{"compound": "elementary step SiH3CH3* → SiH2CH3* + H* on CoSi2(111) (Si termination) with CH3 pre-adsorbed at 5.4 per nm²", "system": "1.12 nm² cell", "method": "r2SCAN+rVV10//rev-vdW-DF2", "remark": "the same calculation in rev-vdW-DF2 missed its lab check on clean surfaces' barriers; the surface itself rearranges; DFT didn't follow the whole path", "barrier height from the adsorbed reactant to the transition state [eV]": 0.61, "Ea,rev (from separately adsorbed products) [eV]": 1.64, "transition-state energy referenced to the vapour-phase reactant [eV]": 0.31}
{"compound": "reaction Mo((CH3)3CN)2(N(CH3)2)2* → Mo((CH3)3CN)(N(CH3)2)2* + (CH3)3CN* on Mo(321) precovered with 5.4 Al per nm²", "system": "1.67 nm² cell", "method": "rev-vdW-DF2", "remark": "this method missed its lab check on clean surfaces' barriers", "barrier height from the adsorbed reactant to the transition state [eV]": 0.20, "transition-state energy referenced to the vapour-phase reactant [eV]": -2.77}
{"compound": "reaction N2H4* → 2 NH2* on Rh(111) precovered with 1.3 hfac per nm²", "system": "1.57 nm² cell, hfac: hexafluoroacetylacetonate", "method": "optB88-vdW//rev-vdW-DF2", "remark": "the same calculation in rev-vdW-DF2 missed its lab check on clean surfaces' barriers", "barrier height from the adsorbed reactant to the transition state [eV]": 0.56, "Ea,rev (from separately adsorbed products) [eV]": 1.72}
{"compound": "the reaction AlH(CH3)2* → AlH(CH3)* + CH3* on Al-terminated θ-CuAl2(001) precovered with 2.2 hfac per nm²", "system": "1.83 nm² cell, hfac: hexafluoroacetylacetonate", "method": "rev-vdW-DF2", "remark": "this method missed its lab check on clean surfaces' barriers; the layer rearranges into a lower form than its reference; counts from the reactant's rearranged layer; the search may have missed a lower arrangement of the layer", "barrier height from the adsorbed reactant to the transition state [eV]": 0.28}
{"compound": "the reaction CH3OH* → CH3* + OH* on Ir(111) precovered with 3.9 CO per nm²", "system": "1.03 nm² cell", "method": "optB88-vdW//rev-vdW-DF2", "remark": "the same calculation in rev-vdW-DF2 missed its lab check on clean surfaces' barriers", "barrier height from the adsorbed reactant to the transition state [eV]": 1.98, "Ea,rev (from separately adsorbed products) [eV]": 1.85, "transition-state energy referenced to the vapour-phase reactant [eV]": 1.36, "change in apparent activation energy relative to the clean surface, both measured from the gas phase [eV]": -0.05}
{"compound": "COOH* → CO* + OH* on Si/Ti-terminated Ti5Si3(0001)", "method": "rev-vdW-DF2", "remark": "this method missed its lab check; the program warned about an electronic state", "barrier height from the adsorbed reactant to the transition state [eV]": 0.17}
{"compound": "*(CH3)3CNH2 → *CH3C(CH2)(CH3)NH2 + *H on C2H5*-precovered Ru(0001), 4.9 C2H5* nm⁻²", "system": "1.02 nm² cell", "method": "rev-vdW-DF2", "remark": "this method missed its lab check on clean surfaces' barriers; the layer rearranges into a higher form than its reference, and a lower one may exist; the layer has a lower arrangement that the search missed; the search may have missed a lower arrangement of the layer", "barrier height from the adsorbed reactant to the transition state [eV]": 0.72}
{"compound": "reaction Hf(cyclo[C(CH2)CHCHCHCH])(MeCp)* → Hf(MeCp)* + cyclo[C(CH2)CHCHCHCH]* on Hf/N-terminated HfN(100)", "method": "optB88-vdW//rev-vdW-DF2", "remark": "the same calculation in rev-vdW-DF2 missed its lab check; an adsorbate's ring lies on the surface, and has nearly left its metal; the barrier may be far too high, as the path may not begin at the reactant's lowest pose; DFT didn't follow the whole path", "barrier height from the adsorbed reactant to the transition state [eV]": 1.42}
{"compound": "reaction Al(Me-amd)I* → AlI* + Me-amd* on Al/Cu-terminated η2-CuAl(001) (axes b < c < a)", "system": "Me-amd: N,N'-dimethylacetamidinate", "method": "RPBE//rev-vdW-DF2", "remark": "the saddle has no imaginary mode on a rigid slab", "barrier height from the adsorbed reactant to the transition state [eV]": 0.73}
{"compound": "the reaction Ru(CH3C(O)CHC(CH2)O)* → Ru* + CH3C(O)CHC(CH2)O* on Al/Ru-terminated RuAl(110)", "method": "rev-vdW-DF2", "remark": "this method missed its lab check; the saddle has no imaginary mode on a rigid slab", "barrier height from the adsorbed reactant to the transition state [eV]": 0.70}
{"compound": "I atom transfer from adsorbed SiH2I to the Si-terminated Mo5Si3(110) surface, leaving SiH2*", "method": "rev-vdW-DF2", "remark": "this method missed its lab check", "barrier height from the adsorbed reactant to the transition state [eV]": 0.41}
{"compound": "CH3CH(CH3)N* → CH3C(CH3)N* + H* on the Ni/Si-terminated NiSi(010) surface (lattice parameters b < a < c)", "method": "r2SCAN+rVV10//rev-vdW-DF2", "remark": "the same calculation in rev-vdW-DF2 missed its lab check", "barrier height from the adsorbed reactant to the transition state [eV]": 1.08}
{"compound": "surface reaction Al(C2H5)F2* → Al(C2H5)F* + F* on aluminum-terminated D023-ZrAl3(110)", "method": "r2SCAN+rVV10//rev-vdW-DF2", "remark": "the same calculation in rev-vdW-DF2 missed its lab check", "barrier height from the adsorbed reactant to the transition state [eV]": 0.54, "transition-state energy referenced to the vapour-phase reactant [eV]": -1.79}
{"compound": "dissociation of CH3CH2CH2CH2* into CH3CH2CH2CH* and H* on the Si-terminated HfSi(210) surface (lattice parameters b < c < a)", "method": "RPBE//rev-vdW-DF2", "barrier height from the adsorbed reactant to the transition state [eV]": 0.83}